First-principles data

- Bi₃SnLa₈Te₄ in R-3m, no. 166, neutral lanthanum vacancy defect (next to 3 Bi and 3 Te), 32-atom simulation cell: DFT-PBEsol DOS within ~0.4 eV of EF 0.330 states/eV per atom
- Sr2IrPt3Al4 in C222: DFT (LDA) DOS within ~0.4 eV of EF 0.473 states/eV per atom
- Sn₃Si₈C₃ in Cm, no. 8: DFT-HSE06 DOS within ~0.4 eV of EF 0.135 states/eV per atom
- Co₂MnSi in P4/mmm, no. 123, arsenic on the silicon site, 1/8 substitution: r2SCAN+rVV10 DOS within ~0.4 eV of EF 0.305 states/eV per atom, degree of spin polarisation around EF 88.97 %, net spin magnetisation per cell 41 Bohr magnetons, maximum site-projected spin moment 3.202 Bohr magnetons
- TaTi2C3 in P-3m1: r2SCAN+SOC DOS within ~0.4 eV of EF 0.241 states/eV per atom
- BiSn₅Cu₅Au in P1, no. 1, neutral copper-on-tin antisite (site 2 of 5), 24-atom simulation cell: HSE03 DOS within ~0.4 eV of EF 0.317 states/eV per atom
- Zn₂PdZr₃ in P4/mmm, no. 123, neutral zinc vacancy defect, 24-atom simulation cell: r2SCAN+rVV10 DOS within ~0.4 eV of EF 0.787 states/eV per atom
- CuCo₄Ta in F-43m, no. 216, iron on the copper site, 1/4 substitution: DFT-HSE06 DOS within ~0.4 eV of EF 0.436 states/eV per atom, degree of spin polarisation around EF -14.01 %, net spin magnetisation per cell 29.78 Bohr magnetons, maximum site-projected spin moment 3.581 Bohr magnetons
- Zn₃Ba₄Ge in Pmm2, no. 25, aluminum on the germanium site, 1/4 substitution: DFT (LDA) DOS within ~0.4 eV of EF 0.820 states/eV per atom
- La9AlSn2 in P4/mmm, Pb substituting for Sn, 1 in 4: DFT-HSE06 DOS within ~0.4 eV of EF 0.995 states/eV per atom
- Ta₅B₂Ge in Fmmm, no. 69, hafnium on the tantalum site (4-fold site), 1/20 substitution: r2SCAN+SOC DOS within ~0.4 eV of EF 0.367 states/eV per atom
- NiMg₅ in P-62m, no. 189, platinum on the nickel site, 1/6 substitution: DFT-r2SCAN DOS within ~0.4 eV of EF 0.411 states/eV per atom
- Ga₂In₅As₂Sb₅ in Cm, no. 8: DFT-PBEsol DOS within ~0.4 eV of EF 0.066 states/eV per atom
- PbO₂ in Pnma, no. 62, cadmium on the lead site, with 6.25% cadmium: DFT-HSE06 DOS within ~0.4 eV of EF 0.186 states/eV per atom
- ZnHf₂ in I4/mmm, no. 139, tantalum on the hafnium site, 1/18 substitution: r2SCAN+SOC DOS within ~0.4 eV of EF 0.648 states/eV per atom
- PtRu₆ in P-3m1, no. 164, nickel on the platinum site, with 12.5% nickel: DFT-r2SCAN DOS within ~0.4 eV of EF 0.885 states/eV per atom